compound  system  method  remark  hole Schottky barrier height with polarization pointing toward the interface [eV]
a shorted capacitor of polar (Pca21) Hf0.5Zr0.5O2 (001) between Ir(111) electrodes  8 cation planes thick, ordered alloy, fcc Ir strained to fit the film, abrupt single-domain model, polarization counted from cubic fluorite  RPBE on r²SCAN+rVV10 geometries  the same calculation in HSE06 missed its lab check; the electrode is strained by up to 6.7%  1.27
zero-bias junction of FE HfO2(001) (Pca2_1) with B-terminated ZrB2(0001) on both sides  single-domain film of 8 cation layers, sharp interfaces, ZrB2 (AlB2 structure) strained to the film lattice, P relative to cubic fluorite  r²SCAN+rVV10  the same calculation in HSE06 missed its lab check  1.61